Calculated properties

At the r2SCAN+rVV10 level, potassium samarium selenide (KSmSe2) (space group R-3m) (remark: 4f moments left out) shows a magnetization M of 0.0 μ_B/atom. According to r2SCAN meta-GGA, intermetallic CeNiZn4 (space group P-6m2) has a magnetization M of 0.0 μ_B/atom. At the r2SCAN meta-GGA level, intermetallic Pr2Cu2Cd (space group C2/m) (remark: 4f moments left out) shows a magnetization M of 0.0 μ_B/atom. At the r2SCAN meta-GGA level, pyrite-type PtBi2 (space group Pa-3) shows a magnetization M of 0.0 μ_B/atom. At the r2SCAN+rVV10 level, intermetallic Li3Ag3Sn (space group R3m) shows a magnetization M of 0.0 μ_B/atom. According to r2SCAN+rVV10, intermetallic LiTiPtAl (space group F-43m) has a magnetization M of 0.0 μ_B/atom. According to r2SCAN+rVV10, MnIn24As7Te24 (space group P1) has a magnetization M of 0.0 μ_B/atom. According to r2SCAN meta-GGA, In2SbP (space group I-42d) has a magnetization M of 0.0 μ_B/atom. At the r2SCAN+rVV10 level, intermetallic Pt2In3 (space group P-3m1) shows a magnetization M of 0.0 μ_B/atom. At the r2SCAN meta-GGA level, BaSm4Si3O12Se (space group P-6) (remark: 4f moments left out) shows a magnetization M of 0.0 μ_B/atom. At the r2SCAN meta-GGA level, Hf8CN4 (space group R-3m) shows a magnetization M of 0.0 μ_B/atom. At the r2SCAN meta-GGA level, BeGeN2 (space group I-42d) shows a magnetization M of 0.0 μ_B/atom. According to r2SCAN meta-GGA, intermetallic ThNi5 (space group P6/mmm) has a magnetization M of 0.2 μ_B/atom. According to r2SCAN meta-GGA, zirconium telluride (Zr2Te) (space group C2/m) has a magnetization M of 0.0 μ_B/atom. At the r2SCAN meta-GGA level, intermetallic Pd7In3 (space group C2/m) shows a magnetization M of 0.0 μ_B/atom. At the HSEsol level, Ag8In8Te7Se8Br (space group C2) shows a magnetization M of 0.0 μ_B/atom. According to r2SCAN+rVV10, Ti8ON3 (space group C2/m) has a magnetization M of 0.0 μ_B/atom. At the r2SCAN+rVV10 level, Cu16Cd7FeSn8Te16S16 (space group Fmm2) shows a magnetization M of 0.0 μ_B/atom. At the r2SCAN meta-GGA level, BaAu3Bi3 (space group P63/m) shows a magnetization M of 0.0 μ_B/atom. At the HSE06 hybrid DFT level, double perovskite Ba2MnMoO6 (space group Fm-3m) shows a magnetization M of 0.0 μ_B/atom. According to HSE06 hybrid DFT, barium yttrium copper selenide (BaYCuSe3) (space group Cmcm) has a magnetization M of 0.0 μ_B/atom. At the r2SCAN meta-GGA level, K2Cu(C2H3O2N3)2·4H2O (space group P2_1/c) (remark: the magnetic order is undecided) shows a magnetization M of 0.0 μ_B/atom. According to r2SCAN meta-GGA, cerium manganese silicide (CeMnSi) (space group P4/nmm) has a magnetization M of 0.0 μ_B/atom. At the r2SCAN meta-GGA level, copper platinum sulfide (CuPt2S4) (space group P2/m) shows a magnetization M of 0.0 μ_B/atom.